First-principles data

When Sr2TaNbO6 (space group Fm-3m) is calculated with mBEEF, the E_f is -3.1 eV/atom.
When Sr2CdO3 (space group Immm) is calculated with PBEsol, the E_f is -2.2 eV/atom.
When monoclinic Ti3RhCo4Ir4 (space group P2/m) is calculated with PET-OMat-S (machine-learned potential), the E_f is -0.5 eV/atom.
When hexagonal Mg3RuPd2Ge3 (space group P-62m) is calculated with PET-OMat-S (machine-learned potential), the E_f is -0.5 eV/atom.
We ran r2SCAN+rVV10 on tetragonal CoPt2 (space group I41/amd) (remark: doubtful: it includes the strain energy of another functional's geometry) and found that its E_f is -0.1 eV/atom.
When monoclinic Sc3Co2Si4 (space group C2/m) is calculated with MACE-MPA-0 (machine-learned potential), the E_f is -0.8 eV/atom.
We ran r2SCAN on orthorhombic Rh6Ni5Pt3 (space group Amm2) (remark: doubtful) and found that its E_f is 0.0 eV/atom.
When monoclinic CaZrAs2O8 (space group C2/m) is calculated with MACE-MPA-0 (machine-learned potential), the E_f is -2.3 eV/atom.